* monoclinic CdMgO$_{6}$Zn$_{4}$ (#10), -0.8% biaxial strain in the (001) plane: DFT (r2SCAN) longest distance from Mg to its first shell of neighbours 2.178 Å
* trigonal CoIr$_{2}$Si$_{6}$ (#164), +2% uniaxial strain along [1-100], other dimensions held: DFT-PBE density of states within about 0.2 eV of the Fermi level 0.342 states/eV per atom, energy relative to the unstrained cell 4.252 meV/atom, uniaxial stress, positive in tension 4.579 GPa
* hexagonal Al$_{7}$Ni (#187), +0.75% biaxial strain in the (0001) plane: EAM (force field) energy relative to the unstrained cell 0.781 meV/atom, mean in-plane stress, positive in tension 1.025 GPa
* sulphotsumoite (Bi$_{3}$STe$_{2}$), -0.8% biaxial strain in the (0001) plane: PBE+D3(BJ) lattice constant a 4.286 Å, lattice constant c 23.42 Å, density 8.150 g/cm³, mean distance to the nearest neighbour 2.986 Å, shortest distance from Bi to its first shell of neighbours 2.774 Å, longest distance from Bi to its first shell of neighbours 3.210 Å [lab value: unstrained Bi3STe2 (sulphotsumoite, P-3m1): a = 4.316, c = 23.43 Å, density = 8.03 g/cm³ (from X-ray cell)]
* trigonal Cd$_{7}$Se$_{8}$Zn (#156): DFT (r2SCAN) mean electron effective mass 0.10 electron masses
* BaCu2As2 (I4/mmm): DFT-PBEsol density of states at the Fermi level 0.473 states/eV per atom
* monoclinic Al$_{2}$Mg$_{3}$N$_{4}$ (#15): PET-OMAD-S (machine-learned potential) volume 11 Å³ per atom
* CsCl-type FeTi: DFT-PBE density of states within about 0.2 eV of the Fermi level 0.302 states/eV per atom, mean Fermi velocity 4.458 10⁵ m/s, Drude plasma energy (mean over directions) 3.636 eV, resistivity times mean free path, ρλ (mean over directions) 20.50 10⁻¹⁶ Ω m²
* hexagonal CrMo$_{3}$N$_{4}$ (#187), +1.6% biaxial strain in the (0001) plane: SevenNet-0 (machine-learned potential) volume 10 Å³ per atom
* orthorhombic C$_{7}$Si$_{5}$ (#38): rev-vdW-DF2 formation energy 0.7 eV per atom
* monoclinic Ge$_{5}$Sn (#12), -0.5% biaxial strain in the (001) plane: GFN1-xTB (tight binding) energy relative to the unstrained cell 0.437 meV/atom, mean in-plane stress, positive in tension -0.555 GPa
* cubic Al$_{4}$MgTe$_{8}$Zn (#216): DFT-PBEsol elastic constant C44 32.39 GPa, Poisson's ratio (Hill average) 0.319, longitudinal speed of sound in a polycrystal 3.943 km/s, transverse speed of sound in a polycrystal 2.032 km/s, elastic Debye temperature 223.6 K
* GeSe, sheet: PET-OMAD-S (machine-learned potential) mean in-plane Young's modulus of the sheet 32.43 N/m
* tetragonal BaO$_{4}$VZn (#107): DFT (LDA) lattice constant a 3.783 Å, lattice constant c 13.15 Å, density 5.606 g/cm³, mean distance to the nearest neighbour 2.003 Å
* rhombohedral Hf$_{3}$N$_{8}$Si$_{3}$ (#146): SevenNet-l3i5 (machine-learned potential) volume 12 Å³ per atom
* ζ-Nb$_{2}$O$_{5}$, -1% uniaxial strain along [100]: DFT-PBEsol (remark: doubtful) hole mass (harmonic mean over directions) 3.249 m_e